Calculated properties

wurtzite BeTe [P63mc], -2.25% biaxial strain in the (0001) plane, other dimensions held by DFT (PBEsol) => static relative permittivity 8.4
Al2PAs [R3m], +0.5% uniaxial strain along [0001] by DFT (PBEsol) => static relative permittivity 11.1
Al$_{2}$GaInO$_{6}$ [R3, #146], +2% equibiaxial strain in (0001) by DFT (PBE) => static relative permittivity 15.2
B1 FK by r2SCAN+D3(BJ)-ATM => static relative permittivity 5.3; vs lab value: static permittivity = 5.5 (table mostly at 300 K)
GeSi3C4 [P3m1], -1% biaxial strain in the (0001) plane by DFT (PBEsol) => static relative permittivity 10.6
willemite-II Si3N4 [I-43d], -1% biaxial strain in the (001) plane by DFT (PBEsol) => static relative permittivity 9.6; vs lab value: unstrained Si3N4 (phase not stated): static permittivity = 7 (microwave)
ordered ZnS$_{0.5}$Se$_{0.5}$ [R3m, #160] by DFT (PBE) => static relative permittivity 10.2
TiO2 [Pnma], +1.5% shear strain between [100] and [010] by DFT (PBEsol) => static relative permittivity 13.1; vs lab value: unstrained TiO2 (rutile, P42/mnm): static permittivity = 173 (single crystal, along the principal crystal axis)